Computed values

formula & symmetry & functional & result \\
\hline
As$_4$Cd$_2$GeSn & I$\bar{4}$ & r2SCAN+rVV10 & ⟨V$_{Bader}$⟩(Cd) 23.2 Å³; ⟨V$_{Bader}$⟩(Sn) 25.0 Å³; ⟨V$_{Bader}$⟩(Ge) 19.5 Å³; ⟨V$_{Bader}$⟩(As) 30.1 Å³ \\
Ba$_2$Pt$_3$Sn$_5$ & Ibam & r2SCAN meta-GGA & n(Ba 5p) per atom summed over filled states 6.0; centroid of the occupied Ba 5p PDOS (E$_F$ = 0) -13.58 eV; n(Pt 5d) per atom summed over filled states 9.1; centroid of the occupied Pt 5d PDOS (E$_F$ = 0) -3.32 eV; n(Sn 5s) per atom summed over filled states 1.5; centroid of the occupied Sn 5s PDOS (E$_F$ = 0) -7.40 eV \\
BaGe$_3$Ni & I4mm & r2SCAN meta-GGA & optical absorption per unit volume of a small spherical particle in water between 400 and 700 nm 14 μm²/μm³; optical absorption per unit volume of a small spherical particle in water between 700 and 1350 nm 5.8 μm²/μm³ \\
Au$_2$Pd$_6$Zn & C2/m & HSE06 hybrid DFT & calculated E$_g$ 0.00 eV \\